Calculated properties

| Crystal | Symmetry | Method | Mean field temperature [K] | Curie Weiss temperature [K] | Magnon bandwidth [meV] |
|---|---|---|---|---|---|
| Ba2MnTe3 | Pnma | DFT-r2SCAN | 110 | -138 | 12 |